Simulation summary

Formula & Symmetry & Case & Theory & Remark & Lowest zone-center optical phonon frequency (negative if imaginary) [cm^-1] \\
\hline
hcp Sc & - & - & DFT (PBEsol) & - & 136.7 \\
Ru2CoNi2Si10 & R3m & - & MACE-MPA-0 (machine-learned potential) & - & 44.84 \\
PdCd3 & Pm-3m, cubic & uniaxial [001] strain of +3%, laterally clamped & vdW-DF2 & - & 58.44 \\
SiGe & Cm & -1.6% biaxial strain in the (010) plane & MACE-MPA-0 (machine-learned potential) & - & 98.30 \\
IrCoCuAl & F-43m, cubic & - & DFT (PBEsol) & - & 166.3 \\
In2PAs & P-4m2, tetragonal & - & LAK & - & 69.99 \\
TaFePtNi & P4mm & - & PET-OMat-S (machine-learned potential) & - & 93.52 \\
GeSi3 & R3m, rhombohedral & biaxially strained by +1.5% in the (0001) plane & GFN1-xTB (tight binding) & - & 79.59 \\
hexagonal InN & - & - & BLYP & - & 83.36 \\
TiAgCoAl & P4mm & - & MACE-MPA-0 (machine-learned potential) & - & 95.27 \\
LiRuN & P63mc, hexagonal & biaxially strained by +2.4% in the (0001) plane, cell otherwise fixed & DFT (PBE) & - & 50.13 \\
cubic perovskite LaAlO3 & - & biaxially strained by +2.4% in the (001) plane, cell otherwise fixed & CHGNet 0.3.0 (machine-learned potential) & - & -78.90 \\
ReLi2Cl6 & R-3 & - & DFT-LDA & not the ground state & 100.7 \\
Zn5Se2Te3 & R3m, rhombohedral & - & PET-OMat-S (machine-learned potential) & - & 29.01 \\
InBN2 & P-6m2 & - & rVV10 & - & -280.3 \\
Hf2ZrTaO8 & Pmm2 & - & MACE-MPA-0 (machine-learned potential) & - & -110.8 \\
Sn3Se2Te & P-3m1, trigonal & biaxially strained by +1.5% in the (0001) plane & DFT (PBE) & - & -56.14 \\
Cd2ZnSeTe2 & P3m1 & - & DFT (PBEsol) & - & 30.70 \\
Ti2MoAl5 & Pmm2, orthorhombic & - & PET-OMAD-S (machine-learned potential) & - & 158.2 \\
antifluorite K2O & Fm-3m & -0.8% uniaxial strain along [111] & PET-OMAD-S (machine-learned potential) & - & 153.8 \\
TaTi2W4Al & P4/mmm, tetragonal & - & MACE-MPA-0 (machine-learned potential) & - & 45.61 \\
Ga2TeSe & R3m & at 8 GPa & revPBE+D3(BJ) & - & 59.40 \\
zinc-blende CdS & F-43m, cubic & uniaxially strained by +2% along [111] & DFT (PBE) & - & 212.6 \\
BiSbS3 & - & 2D sheet, constrained to the BiSbSe3 lattice & PET-MAD-S 1.6+D3(BJ) (machine-learned potential) & - & 39.17 \\